Task: estimate the RPBE//rev-vdW-DF2 result for the reaction H2O* → OH* + H* on Ir(211) precovered with 1.6 hfac per nm² (1.82 nm² cell, hfac: hexafluoroacetylacetonate) (remark: any barrier to entering the layer is left out).
Answer: transition-state level on the energy profile, with the gas-phase reactant as zero 0.41 eV

Task: estimate the RPBE//rev-vdW-DF2 result for MoOCl₄(a) → MoOCl₃(a) + Cl(a) on the Mo(110) surface with a preadsorbed aluminum density of 14.3 atoms/nm² (supercell area of 1.12 nm²).
Answer: transition-state level on the energy profile, with the gas-phase reactant as zero -2.29 eV